With RPBE + transition-state theory with a kT/h prefactor, we obtain for an As DB (backed by 2 Ga + 1 In) near the Al₂O₃/In₀.₅Ga₀.₅As(110) interface (1.0 Å into the In0.5Ga0.5As from interface 1, the upper (110) face of In0.5Ga0.5As against Al2O3, total charge 0, reaction: among the atoms of As• + HCl, a step that breaks As-Ga, Al-O, Al-O, Al-O, Al-Cl and O-H and forms As-Cl, Ga-O, Al-O, Al-H, O-Al, Al-O and Al-H) (remark: one path at one site in one model; a more direct path may be much lower; may include a change elsewhere in the stack; the reactants have a lower arrangement; not checked against measurements) a common logarithm of the forward rate coefficient in s⁻¹, with zero-point correction, at 125 °C of -7.2 and a common logarithm of the forward rate coefficient in s⁻¹, with zero-point correction, at 400 °C of 1.2. With r²SCAN+rVV10 + transition-state theory with a kT/h prefactor, we obtain for silicon dangling bond with two Si neighbors and one O neighbor, near the interface between Si(001) and HfSiO₄ (0.7 Å into the Si from interface 1, the upper (001) face of Si against HfSiO4, total charge 0, reaction: Si-H + HF → Si-F + H2) (remark: one path at one site in one model; not checked against measurements) a common logarithm of the forward rate coefficient in s⁻¹, with zero-point correction, at 125 °C of 8.6, a common logarithm of the forward rate coefficient in s⁻¹, with zero-point correction, at 400 °C of 10.6, a zero-point-corrected log10 of the reverse reaction rate in s⁻¹ at 125 °C of -5.3 and a zero-point-corrected log10 of the reverse reaction rate in s⁻¹ at 400 °C of 2.4. Calculations on an O vacancy near the interface of SiO2 on Si(001) (5.9 Å into the amorphous SiO2 from interface 1, total charge 0, reaction: Si-Si + HCl → Si-Cl + H-Si) with HISS + transition-state theory with a kT/h prefactor (remark: one path at one site in one model; an end point may not be fully relaxed; may include a change elsewhere in the stack; not checked against measurements) yield a common logarithm of the forward rate coefficient in s⁻¹, with zero-point correction, at 125 °C of -13.2, a common logarithm of the forward rate coefficient in s⁻¹, with zero-point correction, at 400 °C of -2.3, a zero-point-corrected log10 of the reverse reaction rate in s⁻¹ at 125 °C of -7.3 and a zero-point-corrected log10 of the reverse reaction rate in s⁻¹ at 400 °C of 1.2. Calculations on an O vacancy near the interface of SiO₂ deposited on the polar faces of GaN (1.2 Å into the amorphous SiO2 from interface 1, the Ga face, (0001), of GaN against SiO2, total charge +2, reaction: H in the O vacancy + H on a nearby anion → the vacancy + H2) with HISS + transition-state theory with a kT/h prefactor (remark: one path at one site in one model; not checked against measurements) yield a common logarithm of the forward rate coefficient in s⁻¹, with zero-point correction, at 125 °C of 6.0, a common logarithm of the forward rate coefficient in s⁻¹, with zero-point correction, at 400 °C of 9.1, a zero-point-corrected log10 of the reverse reaction rate in s⁻¹ at 125 °C of 2.2 and a zero-point-corrected log10 of the reverse reaction rate in s⁻¹ at 400 °C of 6.8. Calculations on a gallium dangling bond back-bonded to three nitrogen atoms near the interface of Al₂SiO₅ with the (0001) surface of GaN (0.9 Å into the GaN from interface 1, the Ga face, (0001), of GaN against Al2SiO5, total charge 0, reaction: Ga-H + H′2 → Ga-H′ + HH′) with RPBE + transition-state theory with a kT/h prefactor (remark: one path at one site in one model; not checked against measurements) yield a common logarithm of the forward rate coefficient in s⁻¹, with zero-point correction, at 125 °C of 1.8, a common logarithm of the forward rate coefficient in s⁻¹, with zero-point correction, at 400 °C of 6.6, a zero-point-corrected log10 of the reverse reaction rate in s⁻¹ at 125 °C of 5.6 and a zero-point-corrected log10 of the reverse reaction rate in s⁻¹ at 400 °C of 8.8. With HISS + transition-state theory with a kT/h prefactor, we obtain for a Si dangling bond (backed by three Si, a centre of the Pb family) near the interface of SiO₂/Si₀.₇₅Ge₀.₂₅(110) interface with the Si₀.₇₅Ge₀.₂₅ strained to Si (0.9 Å into the Si0.75Ge0.25 from interface 1, total charge 0, reaction: Si-H + H′2 → Si-H′ + HH′) (remark: one path at one site in one model; the same calculation in HSE06 missed its lab check) a common logarithm of the forward rate coefficient in s⁻¹, with zero-point correction, at 125 °C of -22.7, a common logarithm of the forward rate coefficient in s⁻¹, with zero-point correction, at 400 °C of -7.9, a zero-point-corrected log10 of the reverse reaction rate in s⁻¹ at 125 °C of -22.4 and a zero-point-corrected log10 of the reverse reaction rate in s⁻¹ at 400 °C of -7.7. Calculations on an O dangling bond (backed by one Si) near the interface of SiO2 on the polar faces of 4H-SiC (3.3 Å into the amorphous SiO2 from interface 1, the Si face, (0001), of 4H-SiC against SiO2, total charge +1, reaction: among the atoms of O-H + H on an anion, a step that breaks Si-C, O-H and O-H and forms C-H and O-H) with HSE06 + transition-state theory with a kT/h prefactor (remark: one path at one site in one model; a more direct path may be much lower; an end point may not be fully relaxed; more than one step, with one saddle converged; this method missed its lab check) yield a common logarithm of the forward rate coefficient in s⁻¹, with zero-point correction, at 125 °C of -3.3, a common logarithm of the forward rate coefficient in s⁻¹, with zero-point correction, at 400 °C of 3.5, a zero-point-corrected log10 of the reverse reaction rate in s⁻¹ at 125 °C of -15.2 and a zero-point-corrected log10 of the reverse reaction rate in s⁻¹ at 400 °C of -3.5. With HSE06 + transition-state theory with a kT/h prefactor, we obtain for a near-interface Si dangling bond with two Si and one Ge back-bonds in the HfO₂/SiO₂/Si-strained Si₀.₅Ge₀.₅(001) stack (0.6 Å into the Si0.5Ge0.5 from interface 4, the lower (001) face of Si0.5Ge0.5 against SiO2, total charge +1, reaction: Si-H + H on an anion → bare Si + H2) (remark: one path at one site in one model; the reactants have a lower arrangement; this method missed its lab check) a common logarithm of the forward rate coefficient in s⁻¹, with zero-point correction, at 125 °C of -0.6 and a common logarithm of the forward rate coefficient in s⁻¹, with zero-point correction, at 400 °C of 5.2. With HISS + transition-state theory with a kT/h prefactor, we obtain for a regular Si-O bond near the interface of HfO2/SiO2 on Si0.75Ge0.25(001) strained to Si (0.5 Å into the amorphous SiO2 from interface 1, the upper (001) face of Si0.75Ge0.25 against SiO2, total charge 0, reaction: Si-O + HCl → Si-Cl + H-O) (remark: one path at one site in one model; an end point may not be fully relaxed; not checked against measurements) a common logarithm of the forward rate coefficient in s⁻¹, with zero-point correction, at 125 °C of 3.1, a common logarithm of the forward rate coefficient in s⁻¹, with zero-point correction, at 400 °C of 7.3, a zero-point-corrected log10 of the reverse reaction rate in s⁻¹ at 125 °C of 3.0 and a zero-point-corrected log10 of the reverse reaction rate in s⁻¹ at 400 °C of 7.3. Calculations on a Si dangling bond back-bonded to three Si atoms near the HfO₂/Si(001) interface (0.6 Å into the Si from interface 1, the upper (001) face of Si against HfO2, total charge 0, reaction: Si-H + HF → Si-F + H2) with HISS + transition-state theory with a kT/h prefactor (remark: one path at one site in one model; an end point may not be fully relaxed; more than one step, with one saddle converged; not checked against measurements) yield a common logarithm of the forward rate coefficient in s⁻¹, with zero-point correction, at 125 °C of -4.3 and a common logarithm of the forward rate coefficient in s⁻¹, with zero-point correction, at 400 °C of 3.0. Calculations on a vacant O site near the amorphous SiO₂/monolayer MoS₂ interface (8.0 Å into the amorphous SiO2 from interface 1, total charge +1, reaction: Si-H-Si → Si-Si + H on a nearby anion) with HISS + transition-state theory with a kT/h prefactor (remark: one path at one site in one model; may include a change elsewhere in the stack; not checked against measurements) yield a common logarithm of the forward rate coefficient in s⁻¹, with zero-point correction, at 125 °C of -20.9 and a common logarithm of the forward rate coefficient in s⁻¹, with zero-point correction, at 400 °C of -6.8. Calculations on near-interfacial V_O in an amorphous Hf₀.₅Zr₀.₅O₂/SiO₂ bilayer, both layers amorphous (0.8 Å into the amorphous SiO2 from interface 1, total charge +1, reaction: H in the O vacancy → the vacancy + H on a nearby anion) with HISS + transition-state theory with a kT/h prefactor (remark: one path at one site in one model; not checked against measurements) yield a common logarithm of the forward rate coefficient in s⁻¹, with zero-point correction, at 125 °C of -1.7, a common logarithm of the forward rate coefficient in s⁻¹, with zero-point correction, at 400 °C of 4.5, a zero-point-corrected log10 of the reverse reaction rate in s⁻¹ at 125 °C of -9.7 and a zero-point-corrected log10 of the reverse reaction rate in s⁻¹ at 400 °C of -0.2. Calculations on a Ge dangling bond back-bonded to three Ge atoms near the Al₂O₃/Ge(001) interface (0.6 Å into the Ge from interface 2, the lower (001) face of Ge against Al2O3, total charge 0, reaction: Ge-H → bare Ge + H in a nearby bond) with r²SCAN + transition-state theory with a kT/h prefactor (remark: one path at one site in one model; not checked against measurements) yield a common logarithm of the forward rate coefficient in s⁻¹, with zero-point correction, at 125 °C of -10.7, a common logarithm of the forward rate coefficient in s⁻¹, with zero-point correction, at 400 °C of -0.8, a zero-point-corrected log10 of the reverse reaction rate in s⁻¹ at 125 °C of 4.5 and a zero-point-corrected log10 of the reverse reaction rate in s⁻¹ at 400 °C of 8.2. With r²SCAN+rVV10 + transition-state theory with a kT/h prefactor, we obtain for a N3≡Si• dangling bond near the Si₃N₄/Al₀.₂₅Ga₀.₇₅N polar-face interfaces (1.0 Å into the amorphous Si3N4 from interface 2, the N face, (000-1), of Al0.25Ga0.75N against Si3N4, total charge 0, reaction: Si-H + NH3 → Si-NH2 + H2) (remark: one path at one site in one model; not checked against measurements) a common logarithm of the forward rate coefficient in s⁻¹, with zero-point correction, at 125 °C of -9.8, a common logarithm of the forward rate coefficient in s⁻¹, with zero-point correction, at 400 °C of -0.3, a zero-point-corrected log10 of the reverse reaction rate in s⁻¹ at 125 °C of -2.0 and a zero-point-corrected log10 of the reverse reaction rate in s⁻¹ at 400 °C of 4.3. Calculations on a near-interface Ge DB (three O back bonds) in nitrided GeO₂ on Ge(001) (5.1 Å into the amorphous GeO2 from interface 1, total charge 0, reaction: Ge• + HCl → Ge-Cl + H) with HISS + transition-state theory with a kT/h prefactor (remark: one path at one site in one model; the released atom ends up bonded, not free; not checked against measurements) yield a common logarithm of the forward rate coefficient in s⁻¹, with zero-point correction, at 125 °C of 3.1, a common logarithm of the forward rate coefficient in s⁻¹, with zero-point correction, at 400 °C of 7.4, a zero-point-corrected log10 of the reverse reaction rate in s⁻¹ at 125 °C of -1.7 and a zero-point-corrected log10 of the reverse reaction rate in s⁻¹ at 400 °C of 4.5.